Ga₂TeS (P-3m1) by HSEsol → calculated band gap 1.5 eV
Sr2IrGe (R3m) by OFR2 → DOS within ~0.2 eV of E_F 0.858 states/eV per atom, average v_F 3.684 10⁵ m/s
PdCu2Sn4 (R-3m) by SevenNet-0 (machine-learned potential) (remark: without LO-TO splitting) → highest phonon wavenumber at q = 0 (without LO–TO splitting) 181 1/cm
AgLaOSe (P4/nmm) by MACE-MPA-0 (machine-learned potential) → formation energy per atom -2.1 eV/atom
Fr2MnI2Cl4 (I4/mmm), +1% biaxial strain in the (001) plane, other dimensions held by optB88-vdW+U → max. atomic spin moment m_s 3.815 Bohr magnetons
CuFr₅O₂Po (P4/mmm), +0.5% uniaxial strain along [110] by LC-ωPBE → calculated band gap 6.0 eV
InAl3As2Sb2 (R3m), +3% biaxial strain in the (0001) plane by DFT (PBEsol) → volume per atom 28 Å3/atom
GaAl2NAs2 (Imm2) by DFT (r2SCAN) → volume per atom 18 Å3/atom
silver mercury indium selenide AgHg₂InSe₄ (I-42m), -3% biaxial strain in the (001) plane by DFT (PBEsol) → strain energy per atom 6.371 meV per atom, ⟨σ_∥⟩ (tension positive) -1.245 GPa
niobium vanadium carbide NbV₂C (Cmcm) by DFT (PBEsol) → lowest zone-center optical phonon frequency (negative if imaginary) 176.5 1/cm, electron-phonon coupling constant λ 0.261, mean free path of electrons at 300 K 7.927 nm
Sr₂Cu₂In intermetallic (Immm) by rev-vdW-DF2 → DOS within ~0.2 eV of E_F 0.547 states/eV per atom
strontium palladium oxide Sr₂Pd₃O₅ (Cmmm) by r2SCAN+rVV10 → volume per atom 14 Å3/atom
CaGa₆ intermetallic (P4/mmm), on the lattice of SrGa6 by hybrid DFT (HSE06) → calculated band gap 0.0 eV
HfSn₂GeN₄ (Cm) by DFT (PBEsol) → lowest zone-center optical phonon frequency (negative if imaginary) 79.93 1/cm, mean clamped-ion dielectric constant 9.817, directionally averaged long-wavelength refractive index 3.133
vanadium sulfide V₃S₂ (I4/mmm) by BEEF-vdW → volume per atom 15 Å3/atom
magnesium cadmium sulfide MgCdS₂ (I4₁/amd) by DFT (PBEsol) → calculated band gap 0.8 eV